Computed values

Zr4Ti4Zn4GaSi3 (space group I222, No. 23) by PET-MAD-S 1.6 (machine-learned potential) => ΔEf -0.47 eV per atom
GaSiO3 (space group P-31m, No. 162) by r2SCAN => ΔEf -2.32 eV per atom
Tl3GaS4 (space group I422, No. 97) by MACE-MPA-0 (machine-learned potential) => ΔEf -0.13 eV per atom
RhCo (space group P4mm, No. 99) by PBEsol => ΔEf 0.07 eV per atom
Sc6AgTe2 (space group P-62m, No. 189) by PBEsol => ΔEf -0.66 eV per atom
Ag10Zn2AsP (space group I4/mmm) by r²SCAN+SOC => ΔEf 0.09 eV per atom
BaSrMgGa2As4 (space group Cm, No. 8) by OFR2 (remark: doubtful: it includes the strain energy of another functional's geometry) => ΔEf -0.78 eV per atom
CaPdAs2 (space group Cmcm) by HSE06 (remark: doubtful: it includes the strain energy of another functional's geometry) => ΔEf -0.81 eV per atom
MgCd2STe2 (space group Cm, No. 8) by PBEsol => ΔEf -0.62 eV per atom
Zr2Pd3PtSi4 (space group C222, No. 21) by r2SCAN => ΔEf -0.84 eV per atom
Sc2Hf2Zr (space group R-3m, No. 166) by HSE06 (remark: doubtful: it includes the strain energy of another functional's geometry) => ΔEf 0.09 eV per atom
ZrTiGeSi3 (space group C2, No. 5) by PBEsol => ΔEf -0.61 eV per atom
Zr3ScIr6In4 (space group Pm, No. 6) by HSE06 (remark: doubtful: it includes the strain energy of another functional's geometry) => ΔEf -0.79 eV per atom
Rb2Li2Zn2TeS3 (space group C2, No. 5) by PBEsol (remark: doubtful: it relaxed to a cell whose proportions differ from the given one's by over 8%) => ΔEf -1.05 eV per atom
CaMg5Cu2 (space group Immm, No. 71) by PBEsol => ΔEf -0.05 eV per atom
BeCd4SeS4 (space group P1) by PET-OMAD-S+D3(BJ) (machine-learned potential) => ΔEf -0.71 eV per atom
SnAu (space group Pm-3m) by HSE06 (remark: doubtful: it includes the strain energy of another functional's geometry) => ΔEf 0.05 eV per atom [observed: SnAu (Δ, P63/mmc): formation enthalpy -30.45 kJ/mol (273 K)]
YAu2Al2 (space group I4/mmm) by TM (remark: doubtful: it includes the strain energy of another functional's geometry) => ΔEf -0.62 eV per atom
MgZn2HgSTe3 (space group Amm2, No. 38) by PBEsol => ΔEf -0.45 eV per atom
LaHfSbO6 (space group P312, No. 149) by HSE06 => ΔEf -2.89 eV per atom
InNbO4 (space group P2/c) by PBEsol => ΔEf -2.35 eV per atom
La6IrRhO14 (space group C2/m) by N12 (remark: doubtful) => ΔEf -2.59 eV per atom
Zn3STe2 (space group Cc) by vdW-DF-cx (remark: doubtful: it includes the strain energy of another functional's geometry) => ΔEf -0.47 eV per atom
Sb4As2Te3Se (space group Cm, No. 8) by r²SCAN+D3(BJ) => ΔEf -0.08 eV per atom
Sr2MgIn2 (space group P4/mbm, No. 127) by HSE06 (remark: doubtful: it includes the strain energy of another functional's geometry) => ΔEf -0.33 eV per atom
ScZrGe (space group P4/nmm) by r2SCAN => ΔEf -0.77 eV per atom
HfMoSi4 (space group P4/mmm) by HSE06 (remark: doubtful: it includes the strain energy of another functional's geometry) => ΔEf -0.43 eV per atom
Co4Ni5Cu (space group Cm, No. 8) by PBEsol => ΔEf 0.03 eV per atom
CoIn6Bi2 (space group P-62m) by r2SCAN => ΔEf 0.08 eV per atom
Ba5Co5O14 (space group P-3m1, No. 164) by r²SCAN+rVV10 => ΔEf -2.14 eV per atom
Sc2SiGeO7 (space group Imma) by SevenNet-l3i5 (machine-learned potential) => ΔEf -2.79 eV per atom
Sc4RuAg3 (space group P4/mmm, No. 123) by r2SCAN => ΔEf -0.40 eV per atom